Calculated properties

formula, symmetry, system, theory, remark, result
titanium carbide (TiC), Fm-3m, "Pd in solid solution, Δμi ≤ 0 and vacancy E_f ≥ 0 as the only bounds on the rich limits, no limits from other compounds", DFT-r2SCAN, not checked against measurements, "Q_int (equilibrium, Ti-rich, from the most stable site) 5.84 eV; Q_int (equilibrium, C-rich, from the most stable site) 6.43 eV"
atomic Zr adsorbed on the Al-terminated (110) surface of D0₂₃ ZrAl3, -, periodic surface cell of 1.47 square nanometres, r²SCAN+rVV10//rev-vdW-DF2, not checked against measurements; lies above a mixture of thinner and denser layers in rev-vdW-DF2; may include the slab's own magnetism, "ΔEf per adsorbate at 6.8 nm^-2 vs. Zr(s), mean 0.14 eV"
monoclinic ZrO2, P21/c, "fluorine-yttrium pair (F(O)–Y(Zr)), ground-state configuration in each charge state", DFT-HSE06, "the supercell may bias an open shell's anisotropy; unreliable, as a carrier is only weakly bound; not checked against measurements", "linear strain dependence of the formation energy under in-plane biaxial tension on (001), defect charge -1, Fermi level pinned at the valence band edge -154 meV/%; strain coefficient of the formation energy for uniaxial stress along [100], tension positive, charge state q = -1, EF = VBM -91 meV/%"
Cl on O's site in amorphous In-Ga-Zn oxide (In:Ga:Zn = 2:1:2), -, "at an O site originally bonded to Zn at 1.98 Å, In at 2.08 Å, In at 2.09 Å, Fermi level at the conduction band minimum, against ½Cl2 and ½O2", DFT-r2SCAN, a learned potential made the glass; not checked against measurements; one site in one model, E^f (q = +1) 0.86 eV